Calculations on gaseous MnCp(CO)(PF3) (name: carbonyl(cyclopentadienyl)(trifluorophosphine)manganese) with PBE0-D3(BJ)//ωB97X-D3(BJ) (remark: not checked against measurements; a ground state's spin is unsure) yield a vertical IE of 7.04 eV, an IP_ad of 6.67 eV, an electron affinity (vertical) of 1.06 eV and an EA_ad of 1.53 eV. Calculations on the aqueous SiH2(OH)-H + HF reaction (Si-H cleavage) (3 further explicit waters, etchant at 1 mol/L, associative path) with DLPNO-CCSD(T)/CBS//B3LYP-D4 plus ωB97M-V/SMD solvation (remark: this method missed its lab check; in ωB97M-V/SMD it lies below a neighboring minimum, so is no barrier from that side) yield a free energy of TS1 with respect to the isolated reactants at 25 °C (Si–F formation with 2 H transfers) of 66.4 kJ mol⁻¹. With PBEsol ΔSCF on r2SCAN+rVV10 geometries, we obtain for a C atom (bonded to 3 H and C; one of 2 alike) of intact adsorbed AlMe2(OiPr) on NiSi(010) (clean surface, Pnma indexing, b = shortest axis) (coverage 0.44 per nm²) (remark: its lab check passed, but had no case like this; the thin slab distorts; the surface is metastable, as it has a lower form; at best metastable, as a reacted form is lower) a C 1s binding energy (referenced to the Fermi level, calibrated to one measured line) of 285.01 eV. Calculations on interstitial C at the coherent twin boundary on (111) in Ag in Fm-3m with RPBE on rescaled r2SCAN geometries (VASP) (remark: not checked against measurements) yield a segregation energy at the lowest-energy site in the fault (negative = bound) of -0.070 eV. Calculations on a tin atom occupying an yttrium lattice site (Sn_Y) in cubic Y2O3 (on the Y site with 6 O neighbours at a mean 2.28 Å, net spin 1 μB at charge 0 and 0 μB at charge -1) with DD-r2SCAN + one-dimensional multiphonon theory with HSE06 coupling (remark: one charge is never the lowest (negative U); from an extrapolated curve; such values missed their lab check badly, and real capture can be far faster) yield a direct multiphonon-emission cross section for conduction-band electron capture at 300 K, q = 0 of 4e-16 cm². With PBEsol ΔSCF on r2SCAN+rVV10 geometries, we obtain for a surface O atom (bonded to Ta, and to Al of the adsorbate; 1.2 Å below the adsorbate-free surface's top heavy atom) beside the adsorbed product of the step O-AlEt2* + H2O → O-AlEt(OH)* + C2H6 (earlier: AlEt3 monomer binds at O-H and loses Et as C2H6) on Ta2O5 (amorphous, 4.7 surface OH per nm²) (coverage 0.79 per nm²) (remark: its lab check passed, but had no case like this; one small patch, and a learned potential made the glass; the surface is metastable, as it has a lower form; the product may have lower forms) a binding energy E_b of the oxygen 1s level with respect to the vacuum level of the surface without adsorbates (calibrated to one measured line) of 534.75 eV and a binding energy offset of the oxygen 1s photoemission peak from the substrate's own peak of -0.59 eV. With hybrid DFT (HSE06), we obtain for HfO2/GaAs(110) with As_Ga near the interface (7.1 Å into the GaAs from interface 2, the lower (110) face of GaAs against HfO2, at a site bonded to 4 As) (remark: one site in one model) a spin-only total magnetic moment of the supercell, charge state +2 of 0.00 μ_B, a shortest bond length of the As atom, to As, charge state +2 of 2.460 Å and an IAO-based partial atomic charge on As at total charge +2 of 0.30 e. With hybrid DFT (HSE06), we obtain for W_Zn + H near the interface of amorphous Al2O3 on amorphous InGaZn4O7 (0.0 Å into the amorphous Al2O3 from interface 1) (remark: one site in one model; the passivant doesn't stay bonded at the defect; its depth differs with its charge; this method missed its lab check) an isotropic W-183 hyperfine coupling constant of the atom with the largest spin density, charge state +4 of -165.5 MHz. With r2SCAN-D4//ωB97X-D3(BJ), we obtain for the reactant complex of the gas-phase protolysis PtF6 + CH3SH → Pt(CH3S)F5 + HF (triplet) (remark: not checked against measurements; strong spin-orbit coupling is left out) a relative enthalpy at 298 K (vs. separated reactants) of -149.3 kJ mol⁻¹. Calculations on NH2 adsorbed on single-layer MoSe2 without a substrate (coverage 0.66 per nm², intact) with HSE06-D3//r2SCAN+rVV10 (remark: not checked against measurements) yield an adsorption energy, defined as E(adsorbate/surface) − E(surface) − E(free adsorbate) of -0.23 eV. Calculations on an ordered monolayer of the phosphonic acid C4H11O3P (R-PO(OH)2 → RPO3H* + ½ H2, R = butyl) on bare TiC(100) (3.06 molecules per nm², 2 per cell) with optB88-vdW on rev-vdW-DF2 geometries (remark: not checked against measurements) yield an average reaction energy per adsorbate (uncoated surface and gas as reference, negative = favourable) of -2.34 eV. Calculations on Hf-doped wurtzite AlN with Hf on 6.25% of cation sites and charge-compensating vacancies on 2.08% of cation sites ((0001) film at -2% biaxial strain, one quasi-random Al44Hf3N48 cell, uniform polarization reversal through the layered hexagonal structure) with DFT (r2SCAN) (remark: not checked against measurements) yield an energy barrier to polarisation reversal, ΔE_b of 501.4 meV per formula unit, a relative energy of the reversed state (initial state = 0, dopants not redistributed) of 3.3 meV per formula unit and a half the switched polarization along c of 137.8 μC/cm2. With DFT (LDA), we obtain for non-polar orthorhombic (Pbcn) HfO2 with Se on 1.56% of the anion sites (stress-free, Hf32O63Se cell) (remark: not checked against measurements) a shortest axis of the pseudocubic unit cell of 4.910 Å, a b_pc (a_pc ≤ b_pc ≤ c_pc) of 5.159 Å and a largest of the three pseudocubic cell lengths of 5.650 Å. Calculations on an O atom (bonded to 2 Ga and 1 Zn; 3.47 Å from the defect) at an O vacancy (charge +2; the missing O was bonded to 2 Ga and 1 Zn; nearest metals Zn at 1.8 Å, Ga at 2.1 Å, Ga at 2.6 Å, Zn at 3.0 Å and Ga at 3.3 Å) in amorphous Ga-Zn oxide (Ga:Zn = 2:1) with DFT (r2SCAN) (remark: not checked against measurements; a learned potential made the glass; without the cell's charged background, about 0.2 eV higher per unit of positive charge; with the core hole its sign may differ) yield an O 1s BE shift (initial state only) vs. mean O BE of the defect-free film of 0.02 eV and a change in the atom's initial-state O 1s binding energy on introducing the defect of -0.12 eV. With HSE06//r2SCAN+rVV10, we obtain for the reaction HF(g) → F(surface) + 1/2 H2(g) on 4H polytype SiC(11-20), adsorbed F coverage 14.9 nm⁻² on the initially clean surface (1.07 nm² cell) (remark: r2SCAN+rVV10 missed its lab check on metals; a rebuilt layer, which a real surface needn't reach) an average reaction energy from zero to this coverage of -1.37 eV. Calculations on CH3CH2I* → CH3CHI* + H*, Ru(0001), 3.1 Me-amd nm⁻² precoverage (1.59 nm² cell, Me-amd: N,N'-dimethylacetamidinate) with rev-vdW-DF2 (remark: this method missed its lab check on clean surfaces' barriers; the barrier may be too high, as the path starts above the reactants' lowest state; further bonds break past the saddle) yield an activation barrier relative to the adsorbed reactant of 1.76 eV, a reverse reaction barrier with respect to separately adsorbed products of 0.35 eV and a transition-state energy relative to the gas-phase reactant of 1.16 eV. Calculations on interstitial H near the Si(111)/SiO2 interface (0.8 Å into the amorphous SiO2 from interface 2, bonded to 1 O at charge +1, bonded to 1 Si at charge -1) with TASK (remark: one site in one model; shallow levels aren't counted; its rebonding leaves an atom further out short of a bond) yield an equilibrium trap charge state with E_F at E_v of Si of 1 e and a charge state of lowest formation energy at the Si conduction band minimum of -1 e. Calculations on the cleavage of the Si–O bond in Si(OH)3-OH by aqueous HF (6 further explicit waters, etchant at 1 mol/L, associative path) with ωB97M-V/SMD//B3LYP-D4 (remark: this method missed its lab check) yield a gas-phase electronic component of the free-energy barrier at 25 °C of -53.1 kJ mol⁻¹, an implicit solvation contribution to the free energy barrier at 25 °C of 33.2 kJ mol⁻¹, a zero-point energy contribution to the Gibbs free energy of activation at 25 °C of 19.4 kJ mol⁻¹, a thermal contribution to the activation enthalpy (excluding zero-point energy) at 25 °C of -5.2 kJ mol⁻¹ and a −TΔS‡ at 25 °C of 63.5 kJ mol⁻¹. Calculations on a lead atom occupying a gallium lattice site (Pb_Ga) in ordered Ga0.25Al0.75P in P-43m (an ordered alloy) with hybrid DFT (HSE06) (remark: this method missed its lab check) yield a highest stable defect charge state of 1 e and a lowest stable charge state of -1 e. With DFT-PBEsol, we obtain for Cr on Ta's site at the ⟨100⟩ edge dislocation in Ta in Im-3m (Burgers vector ⟨100⟩, line along ⟨011⟩, glide plane (011), one defect per 9.3 Å of line) a d_NN(Cr) in the bulk of 2.75 Å and a Löwdin charge of Cr in the bulk of 0.34 e. Calculations on B2H6 adsorbed on fluorinated bixbyite In2O3(111), with 3.4 bridging F per nm² (coverage 0.56 per nm², intact) with rev-vdW-DF2//r2SCAN+rVV10 (remark: not checked against measurements; at best metastable, as a reacted form is lower in r2SCAN+rVV10) yield an adsorption energy, defined as E(adsorbate/surface) − E(surface) − E(free adsorbate) of -0.45 eV. With rev-vdW-DF2, we obtain for the band of the Zn-O stretch of OH bonded to Zn (one mode per cell) at the reacting site after the step O-H* + HfCl4 → O-HfCl3* + HCl on hydroxylated wz-ZnO(0001) with 5.6 OH per nm² in bridging positions (1.1 nm² cell) (remark: the slab has an unscreened polarization field; the product may have lower forms) an average length of the stretching bonds of 1.934 Å. With DFT (r2SCAN), we obtain for zinc diffusion by exchange with a vacancy in N1 V1 in P-6m2 (on V's site, paired with a vacancy of V) (remark: not checked against measurements; a structure wasn't relaxed in its final electronic state; activation energies built on it missed their lab check) a barrier to migration parallel to the (001) plane of 2.54 eV, an upper bound on the migration barrier for three-dimensional diffusion of 3.11 eV and an E_saddle,max (solute hops) − E_min (solute–vacancy pair) of 1.06 eV. With r2SCAN+rVV10, we obtain for the reaction Fe(CO)5 → Fe(CO)4* + CO (neutral ligand's displacement) on hydroxylated m-HfO2(-111) with 2.3 terminal and 2.3 bridging OH groups per nm² (1.31 nm² cell) (remark: not checked against measurements) a ΔE_ads before reaction (negative if bound) of -0.93 eV, an energy change on going from the separated reactants to the separated products of 0.49 eV, an energy of the separated products relative to the separated reactants, at the best site found of 0.22 eV, a ΔE_rxn from the separated reactants to the adsorbed products, prior to desorption of -0.15 eV and an E_des of the gaseous product of 0.64 eV.